Computed values

InSn₂Cl₅ (space group No. 140)
functional: r2SCAN+rVV10 with independent particles and HSE06's gap, at 589 nm
refractive-index anisotropy Δn at 589 nm (when below the direct energy gap): 0.094
refractive index at 589 nm (for photon energies below the direct gap): 2.36

Ba3CaMoO7 (space group P21/m)
functional: r2SCAN with independent particles and HSE06's gap, at 589 nm
refractive-index anisotropy Δn at 589 nm (when below the direct energy gap): 0.030
refractive index at 589 nm (for photon energies below the direct gap): 2.19

aluminium antimonide (space group No. 216)
functional: r2SCAN+rVV10 with independent particles and HSE06's gap, at 589 nm
refractive-index anisotropy Δn at 589 nm (when below the direct energy gap): 0.000
refractive index at 589 nm (for photon energies below the direct gap): 3.69

Sn₃O₂F₂ (space group No. 114)
functional: r2SCAN with independent particles and HSE06's gap, at 589 nm
refractive-index anisotropy Δn at 589 nm (when below the direct energy gap): 0.043
refractive index at 589 nm (for photon energies below the direct gap): 2.02

Ba₃Ge₂O₄Te₃ (space group No. 160)
functional: r2SCAN with independent particles and HSE06's gap, at 589 nm
refractive-index anisotropy Δn at 589 nm (when below the direct energy gap): 0.191
refractive index at 589 nm (for photon energies below the direct gap): 2.36

CuN3 (space group I41/amd)
functional: r2SCAN with independent particles and HSE06's gap, at 589 nm
refractive-index anisotropy Δn at 589 nm (when below the direct energy gap): 1.240
refractive index at 589 nm (for photon energies below the direct gap): 2.56

Ca₂Hg₃Zn₂F₁₀ (space group No. 2)
functional: r2SCAN with independent particles and HSE06's gap, at 589 nm
refractive-index anisotropy Δn at 589 nm (when below the direct energy gap): 0.629
refractive index at 589 nm (for photon energies below the direct gap): 1.99

Ba₂OI₂ (space group No. 72)
functional: r2SCAN+rVV10 with independent particles and HSE06's gap, at 589 nm
refractive-index anisotropy Δn at 589 nm (when below the direct energy gap): 0.021
refractive index at 589 nm (for photon energies below the direct gap): 1.98

Rb₂PtCl₄F₂ (space group No. 139)
functional: r2SCAN+rVV10 with independent particles and HSE06's gap, at 589 nm
refractive-index anisotropy Δn at 589 nm (when below the direct energy gap): 0.224
refractive index at 589 nm (for photon energies below the direct gap): 1.85

Cs₂Sr(N₃)₄ (space group No. 63)
functional: r2SCAN with independent particles and HSE06's gap, at 589 nm
refractive-index anisotropy Δn at 589 nm (when below the direct energy gap): 0.434
refractive index at 589 nm (for photon energies below the direct gap): 1.83

NaSrHfSbO6 (space group F-43m)
functional: r2SCAN with independent particles and HSE06's gap, at 589 nm
refractive-index anisotropy Δn at 589 nm (when below the direct energy gap): 0.000
refractive index at 589 nm (for photon energies below the direct gap): 1.90

RbBrCl₄ (space group No. 12)
functional: r2SCAN+rVV10 with independent particles and HSE06's gap, at 589 nm
refractive-index anisotropy Δn at 589 nm (when below the direct energy gap): 0.776
refractive index at 589 nm (for photon energies below the direct gap): 2.02

Sn₅O₂(PO₄)₂ (space group No. 5)
functional: r2SCAN with independent particles and HSE06's gap, at 589 nm
refractive-index anisotropy Δn at 589 nm (when below the direct energy gap): 0.146
refractive index at 589 nm (for photon energies below the direct gap): 2.17

RbTeO₂F (space group No. 11)
functional: r2SCAN with independent particles and HSE06's gap, at 589 nm
refractive-index anisotropy Δn at 589 nm (when below the direct energy gap): 0.169
refractive index at 589 nm (for photon energies below the direct gap): 1.73

Sn₄O(PO₄)₂ (space group No. 82)
functional: r2SCAN with independent particles and HSE06's gap, at 589 nm
refractive-index anisotropy Δn at 589 nm (when below the direct energy gap): 0.033
refractive index at 589 nm (for photon energies below the direct gap): 2.05

KSr₂Ca₂Ta₃S₁₂ (space group No. 122)
functional: r2SCAN with independent particles and HSE06's gap, at 589 nm
refractive-index anisotropy Δn at 589 nm (when below the direct energy gap): 0.051
refractive index at 589 nm (for photon energies below the direct gap): 2.29